Simulation summary

pristine Au(111), surface Au atom (bonded to 9 Au, and to Cl of the adsorbate; level with the adsorbate-free surface's top heavy atom; one of 3 alike) beside the adsorbed product of the step MoO2Cl2 → MoO2Cl* + Cl*, coverage 0.86 per nm² by r2SCAN+rVV10 (remark: the real surface's full reconstruction is left out; the product may have lower forms) => shortest bond length Au-Au 2.79 Å, longest bond length Au-Au 3.21 Å, bond length Au-Cl (to the adsorbate) 2.62 Å